Simulation summary

zinc-blende AlP (F-43m), +2.4% biaxial strain in the (110) plane, other dimensions held | SevenNet-l3i5+D3(BJ) (machine-learned potential) | energy relative to the unstrained cell 15.20 meV/atom | mean in-plane stress, positive in tension 4.745 GPa
zinc-blende gallium(III) arsenide (F-43m, cubic), -1.6% biaxial strain in the (001) plane | HSE06@PBE | computed band gap 1.0 eV [experiment: unstrained GaAs (F-43m): band gap 1.42 eV (300 K, bulk)]
Zr<sub>3</sub>Mo<sub>2</sub>CrN<sub>6</sub> (P3m1, trigonal) | SevenNet-0 (machine-learned potential) (remark: not the ground state) | formation energy -0.9 eV/atom
ZrW<sub>3</sub>N<sub>4</sub> (C2/m, monoclinic) | DFT (r2SCAN) | density of states within about 0.2 eV of the Fermi level 0.439 states/eV per atom
SnSSe (C2/m, monoclinic) | PET-OMat-S+D3(BJ) (machine-learned potential) | volume 24 Å³/atom
RuNi<sub>3</sub>Ge<sub>2</sub>Si<sub>2</sub> (Pm, monoclinic) | MACE-MPA-0 (machine-learned potential) | bulk modulus 152 GPa
ZnBi<sub>2</sub>S<sub>4</sub>, sheet | HSEsol | ionization potential 6.5 eV
ordered LaScSn<sub>0.5</sub>Si<sub>0.5</sub> (I4mm, tetragonal) | PET-OMAD-S (machine-learned potential) | formation energy -0.6 eV/atom
ordered AlAs<sub>0.75</sub>Sb<sub>0.25</sub> (Cm, monoclinic) | SevenNet-l3i5+D3(BJ) (machine-learned potential) | shear modulus (Hill average) 27.62 GPa | Young's modulus (Hill average) 72.35 GPa
4H-gold | DFT (r2SCAN) | density of states within about 0.2 eV of the Fermi level 0.276 states/eV per atom
ordered ZnS<sub>0.5</sub>Se<sub>0.5</sub> (R-3m, rhombohedral), on the lattice of Sn2SSe | DFT (r2SCAN) (remark: doubtful) | density of states within about 0.2 eV of the Fermi level 0.210 states/eV per atom
HfNbC<sub>2</sub> (P4/mmm, tetragonal), +1.6% biaxial strain in the (100) plane | PET-MAD-S 1.6 (machine-learned potential) | energy relative to the unstrained cell 9.986 meV/atom | mean in-plane stress, positive in tension 8.264 GPa
Na<sub>3</sub>CuBr<sub>4</sub> (P-43m, cubic) | DFT-PBE | lowest optical phonon at the zone centre (negative if imaginary) 37.55 cm⁻¹ | mean electronic relative permittivity 2.812
Ag<sub>3</sub>Cu<sub>4</sub>Al<sub>5</sub> (Cmm2, orthorhombic), at 20 GPa | DFT-PBEsol | lattice constant a 4.620 Å | lattice constant b 8.107 Å | lattice constant c 8.350 Å | density 7.567 g/cm³ | mean distance to the nearest neighbour 2.421 Å | shortest distance from Al to its first shell of neighbours 2.386 Å
HfV<sub>3</sub>O<sub>8</sub> (C2/m, monoclinic), on the lattice of HfNb3O8 | DFT-PBEsol | mean distance to the nearest neighbour 1.964 Å | mean distance from the V site to its 6 nearest neighbours 2.013 Å
Zn<sub>3</sub>SSe<sub>2</sub> (I-4m2, tetragonal) | DFT-PBEsol | lattice constant a 3.922 Å | lattice constant c 16.62 Å | density 5.016 g/cm³ | mean distance to the nearest neighbour 2.387 Å | shortest distance from S to its first shell of neighbours 2.345 Å | longest distance from S to its first shell of neighbours 2.345 Å